First-principles data

We ran r²SCAN+rVV10 on a surface Ru atom (bonded to H and 9 Ru, and to 2 C of the adsorbate; 0.1 Å above the adsorbate-free surface's top heavy atom) beside intact adsorbed Ru(acac)3 on bare Ru(0001) (coverage 0.63 per nm²) (remark: partly dissociated, with a bond stretched by over 18%) and found that its length of the Ru–H bond is 1.83 Å, its d_min(Ru–Ru) is 2.61 Å, its maximum Ru–Ru bond length is 2.77 Å, its minimum substrate–adsorbate bond length d(Ru–C) is 2.43 Å and its largest Ru(surface)–C(adsorbate) bond distance is 2.48 Å.